First-principles data

According to r2SCAN meta-GGA, Y6Ag16Al7 (Fm-3m) has a colour CIELAB (L*) of 80, a colour CIELAB (a*) of 3, a colour CIELAB (b*) of 6 and a colour CIELAB (C*) of 7.
According to r2SCAN meta-GGA, Cu8Ag (Immm) has a colour CIELAB (L*) of 85, a colour CIELAB (a*) of 1, a colour CIELAB (b*) of 8 and a colour CIELAB (C*) of 8.